DFT results

According to r²SCAN, a (110) slab of orthorhombic GaNbSi (Fdd2) has a surface energy of 1.8 J/m². At the r²SCAN level, hexagonal Na<sub>2</sub>S<sub>6</sub>Ta<sub>3</sub> (P-62m) shows a volumetric mass density of 6.11 g/cm3, an energy above the convex hull of competing phases of 13 meV per atom, a crystal binding energy relative to isolated atoms of 5.35 eV per atom and a density of states at the Fermi energy of 0.30 per eV per atom. At the Meep, on r2SCAN with the gap of HSE06 level, trigonal Al<sub>2</sub>C<sub>2</sub>Ca (P-3m1) shows a WGP ER (λ = 193 nm) of 35.9 dB and a wire-grid polarizer transmittance at 193 nm of 21 %. According to HSE06, orthorhombic Cl<sub>4</sub>H<sub>2</sub>SZn<sub>4</sub> (Cmc2<sub>1</sub>) (temperature: 300) has a lattice thermal conductivity along the c axis at room temperature (BTE, HSE06) of 0.76 W/m-K. According to r2SCAN+rVV10, triclinic NiP<sub>4</sub>Pd (P-1) has a volumetric mass density of 5.13 g/cm3, an energy above the convex hull of competing phases of 27 meV per atom and a crystal binding energy relative to isolated atoms of 4.37 eV per atom. At the r2SCAN+rVV10 level, Sn3As3P (I213) shows a net spin moment of 0.0 Bohr magnetons per atom. At the r²SCAN level, trigonal MgSc<sub>3</sub>Tc<sub>16</sub>Zr<sub>4</sub> (P3m1) shows a rigidity modulus of 38 GPa and a Young's modulus E of 109 GPa. At the Boltzmann transport in two models of scattering (r2SCAN's bands fitted to HSE06's, with spin-orbit coupling) level, rhombohedral Al<sub>2</sub>C<sub>3</sub>Y<sub>2</sub> (R-3m) (temperature: 600, bands: hse06, doping: 20) shows a two-signed thermopower at 600 K of -44 μV K⁻¹.